{"formula": "hexagonal La2O3", "sg": "P-3m1", "case": "N on O's site next to a vacancy of La, in its lowest form at each charge", "xc": "DD-r2SCAN", "remark": "not checked against measurements", "(+1/+2) thermodynamic transition level above the valence band edge [eV]": 2.64, "pressure coefficient of ε(+2/+1) − EV [meV/GPa]": -27, "pressure coefficient of EC − ε(+2/+1) [meV/GPa]": 30}
{"formula": "InGaZnO4 (indium gallium zinc oxide)", "sg": "P2/m", "case": "Ga self-interstitial, cation-ordered structure, total magnetic moment 1 μB for q = +2 and 0 μB for q = +1, metastable configuration at q = +1", "xc": "HSE06", "remark": "one charge is never the lowest (negative U); the same atoms are lower as another defect", "(+1/+2) thermodynamic transition level above the valence band edge [eV]": 2.71, "(+1/+2) thermodynamic transition level below the conduction band edge [eV]": 0.31}
{"formula": "wurtzite gallium mononitride", "case": "substitutional Si on the N site, overall spin moment 1 μB when the defect charge is +2, 2 μB when it is +1, metastable arrangement when it is +1", "xc": "HISS", "remark": "it has rearranged away from the named sites; one charge is never the lowest (negative U); the same atoms are lower as another defect; this method missed its lab check", "(+1/+2) thermodynamic transition level above the valence band edge [eV]": 2.84, "(+1/+2) thermodynamic transition level below the conduction band edge [eV]": 1.22, "experiment": "GaN (P63mc): defect level below the conduction band = 29 meV, or 0.029 eV (for Si, donor, from zero-field 1s-2p transition energy taken as 3/4 of binding energy, magneto-optical 1s-2p+ absorption)"}
{"formula": "β-trisilicon tetranitride", "case": "substitutional C on the N site, substitutional on Wyckoff letter c (multiplicity 2), silicon coordination number 3, mean neighbour distance 1.73 Å", "xc": "G0W0 from r2SCAN + r2SCAN relaxation energies", "remark": "the host's gap may be too narrow; not converged with the cell's size; not checked against measurements", "(0/+1) thermodynamic transition level above the valence band edge [eV]": 1.41, "(−1/0) thermodynamic transition level above the valence band edge [eV]": 2.85}
{"formula": "2H-aluminium nitride", "case": "substitutional C on the N site, net magnetization 1 μB (q = +4), 0 μB (q = +3)", "xc": "DD-r2SCAN", "remark": "it has rearranged away from the named sites; one charge is never the lowest (negative U); a lower electronic state was found; an unsure charge correction", "(+3/+4) thermodynamic transition level above the valence band edge [eV]": 1.00, "(+3/+4) thermodynamic transition level below the conduction band edge [eV]": 5.65}
{"formula": "alpha-tellurium(IV) oxide", "sg": "P4_12_12", "case": "substitutional B on the Te site", "xc": "r2SCAN with HSE06 band edges", "remark": "the host's gap may be too narrow; the carriers probably lie mostly on the host's atoms", "(−1/+1) thermodynamic transition level above the valence band edge [eV]": 0.84, "(−1/+1) thermodynamic transition level below the conduction band edge [eV]": 3.32}
{"formula": "free-standing BiOCl monolayer with Bi at the O site", "xc": "HSE06", "remark": "such values missed their lab check", "(−2/−1) thermodynamic transition level above the valence band edge [eV]": 3.91, "(−2/−1) thermodynamic transition level below the conduction band edge [eV]": -0.14, "ε(-1/-2) vs. vacuum [eV]": -4.27}
{"formula": "baddeleyite-type hafnium(IV) oxide", "case": "substitutional Rh on the Hf site, net magnetization 2 μB (q = +1), 1 μB (q = 0)", "xc": "r2SCAN", "remark": "the spin is unsure; this method missed its lab check", "(0/+1) thermodynamic transition level above the valence band edge [eV]": 0.55, "(0/+1) thermodynamic transition level below the conduction band edge [eV]": 4.04}
{"formula": "an extra Ba atom in amorphous Si3N4", "case": "mean over cells' lowest sites", "xc": "DD-PBE0 on r2SCAN geometries", "remark": "not checked against measurements; a learned potential made the glass; the guest binds to a flaw of the glass in some cells; a charge between them is left out, as it didn't stay on the guest", "(0/+2) thermodynamic transition level above the valence band edge [eV]": 2.07}
{"formula": "HfZrO4 (hafnium zirconate)", "sg": "Cmmm", "case": "substitutional Y on the Hf site", "xc": "DD-RSH-CAM", "remark": "a lower state may be missing; this method missed its lab check", "(−1/0) thermodynamic transition level above the valence band edge [eV]": 1.34, "(−1/0) thermodynamic transition level below the conduction band edge [eV]": 5.11}
{"formula": "rutile magnesium difluoride", "sg": "P4_2/mnm", "case": "substitutional Ta on the Mg site", "xc": "DD-RSH-CAM", "remark": "spin-orbit coupling matters here, and is left out; less sure for a partly filled d or f shell; the host's gap may be too wide", "(−1/0) thermodynamic transition level above the valence band edge [eV]": 13.69, "(−1/0) thermodynamic transition level below the conduction band edge [eV]": 0.51}
{"formula": "zinc blende aluminium antimonide", "case": "substitutional P on the Al site", "xc": "G0W0 from r2SCAN + r2SCAN+rVV10 relaxation energies", "remark": "spin-orbit coupling matters here, and is left out; not converged with the cell's size; not checked against measurements", "(+1/+2) thermodynamic transition level above the valence band edge [eV]": 0.39, "(0/+1) thermodynamic transition level above the valence band edge [eV]": 0.83, "(−1/0) thermodynamic transition level above the valence band edge [eV]": 1.75}